Computed values

With ωB97M-V//ωB97X-D3(BJ), we obtain for the gas-phase dissociative electron attachment e⁻ + As(NEtMe)2(OH) → As(NEtMe)2 + OH⁻ (remark: not checked against measurements) a thermochemical threshold energy at 0 K of 1.97 eV.

With binary-encounter-Bethe (BEB) theory on G0W0 levels//ωB97X-D3(BJ), we obtain for gaseous GaH3(NHMe2) (name: (dimethylamine)trihydridogallium) (remark: not checked against measurements) a total electron-impact ionization cross section at 12 eV of 0.708 Å², a total electron-impact ionization cross section at 15 eV of 1.97 Å², a total electron-impact ionization cross section at 20 eV of 4.80 Å², a total electron-impact ionization cross section at 30 eV of 8.88 Å², a total electron-impact ionization cross section at 50 eV of 12.2 Å² and a total electron-impact ionization cross section at 70 eV of 12.9 Å².

With r2SCAN on HSE06 geometries, we obtain for the point defect Be_Si in 4H-carborundum [P6_3mc, No. 186] (4H polytype, charge 0, spin 1, on the hexagonal site of Si, about Cs symmetry, nucleus: Si with 4 C at 1.87 to 1.89 Å, 1.87 Å from the atom with the most spin, mean of 2 alike) (remark: the isotropic part lacks core polarization) an isotropic ²⁹Si hyperfine coupling a of 10.9 MHz and an axial ²⁹Si hyperfine coupling b (A∥ = a + 2b) of 0.24 MHz.

Calculations on an O atom (bonded to 2 Ga and 1 Zn; 3.29 Å from the defect) at an O vacancy with one H 2.2 Å away (charge -1; as H on metal; the missing O was bonded to 1 Ga and 3 Zn; the metals nearest to the vacant site are Ga at 1.5 Å, Zn at 1.7 Å, Zn at 1.8 Å, Zn at 2.0 Å and Ga at 3.3 Å) in amorphous Ga-Zn-O with Ga:Zn = 1:1 with r2SCAN meta-GGA (remark: not checked against measurements; a learned potential made the glass; metals trap two of the electrons; without the cell's charged background, about 0.2 eV higher per unit of positive charge; with the core hole its sign may differ) yield an initial-state O 1s binding-energy shift (relative to its element's mean in the defect-free film) of 0.10 eV and an initial-state O 1s binding-energy shift (relative to the same atom without the defect) of -0.20 eV.

With HSE06 on r2SCAN geometries, we obtain for the recoil ejection of Cl from the surface of HCl-modified Ge(100) (0.8 HCl nm⁻² added to the bare p(2×2) buckled-dimer surface) (kick along the outward normal to the Cl atom, which has 1 Cl-Ge bond to the surface and is outermost, 1.28 nm² cell at 0 K) (remark: the same calculation in r2SCAN missed its lab check on differences between elements' cohesive energies) a frozen-atom removal energy (to take neutral Cl far away with every atom frozen) of 3.66 eV.

Calculations on an O atom (bonded to 2 Ga and 2 Zn; 3.07 Å from the defect) at an O vacancy (charge 0; the missing O was bonded to 2 Ga and 1 Zn; nearest metals Zn at 1.3 Å, Ga at 1.6 Å, Ga at 2.8 Å, Ga at 3.2 Å and Ga at 3.5 Å) in amorphous Ga-Zn-O with Ga:Zn = 2:1 with r2SCAN meta-GGA (remark: not checked against measurements; a learned potential made the glass; includes a lasting rearrangement of the glass; with the core hole its sign may differ) yield an initial-state O 1s binding-energy shift (relative to its element's mean in the defect-free film) of 0.47 eV and an initial-state O 1s binding-energy shift (relative to the same atom without the defect) of -0.25 eV.

Calculations on the etch step (*O)SiF3 + Cl2(g) → *OCl + SiClF3(g) (Cl2 breaking the last Si-O back bond; once the site has reacted with 1 HF) on a-SiO2 surface with OH coverage of 4.1 nm⁻² (at the Si that starts bonded to F at 1.56, F at 1.57, F at 1.58 and O at 1.59 Å, whose 1.59 Å bond breaks, 1.45 nm² cell) with RPBE//r2SCAN+rVV10 (remark: not checked against measurements; one patch of a glass that a learned potential made; one site of one small amorphous model; the surface is metastable, as it has a lower form) yield an adsorption energy before reaction (negative if bound) of 0.04 eV, a reaction energy (from the separated reactants to the separated products) of 1.19 eV, a reaction energy (from the separated reactants to the adsorbed products, before desorption) of 1.45 eV and a desorption energy of the gaseous product of -0.26 eV.

With HSE06 hybrid DFT, we obtain for the Cl-decorated Ge dangling-bond defect (two Ge-Ge back bonds, one Ge-O back bond) close to the Ge(001)-Al2O3 interface (0.2 Å into the Ge from interface 2, the lower (001) face of Ge against Al2O3) (remark: one site in one model; this method missed its lab check) an isotropic Ge-73 hyperfine coupling of the atom with the most spin (charge state -1) of -513.5 MHz.